DFT results

HSE06 run on CaHgBr2 [R-3m] finished: calculated E_g^dir = 4.146 eV
DD-PBE0 run on BaSrPCl [R3m] finished: calculated E_g^dir = 2.406 eV
PBEsol+D3(BJ) run on CdPbF6 [R-3] finished: calculated E_g^dir = 1.737 eV
r2SCAN+D4+SOC run on SbClBr2 [P1] finished: calculated E_g^dir = 3.179 eV
r2SCAN run on Li2Zn2AsP [Cm] finished: calculated E_g^dir = 1.405 eV
r2SCAN-L run on Li2SiSe3 [Imm2] finished: calculated E_g^dir = 1.144 eV
HSE06 run on BiScS3 [P21/m], keeping the BiInS3 lattice finished: calculated E_g^dir = 2.325 eV
WC run on cesium hexabromoselenate (Cs2SeBr6) [Fm-3m] finished: calculated E_g^dir = 2.009 eV
DD-r2SCANH run on ZnBiS2I [C2/m] finished: calculated E_g^dir = 2.990 eV
LDA run on InAl2B2N5 [Imm2], uniaxial strain ∥ [001]: +3% finished: calculated E_g^dir = 2.114 eV
rev-vdW-DF2 run on Mg2V2O7 [P-1], -3% biaxial strain in the (010) plane finished: calculated E_g^dir = 2.738 eV
TASK run on ZrHf2SSe5 [P3m1], external pressure of 0.5 GPa finished: calculated E_g^dir = 1.661 eV
PBEsol run on BaSr2CaSe4 [P2/m], uniaxial strain ∥ [100]: -2% finished: calculated E_g^dir = 1.828 eV
MVS run on LaAl4AgS8 [R3m] finished: calculated E_g^dir = 2.313 eV
r2SCAN run on TlAlPAs [P-4m2] finished: calculated E_g^dir = 0.558 eV
HSE06+D3(BJ) run on silicon disulfide (SiS2) [Pna21] finished: calculated E_g^dir = 4.313 eV